Simulation summary

| compound | symmetry | method | magnetic moment [μB per atom] |
|---|---|---|---|
| Lu3SmS8 | P1 | HSE | 0.42 |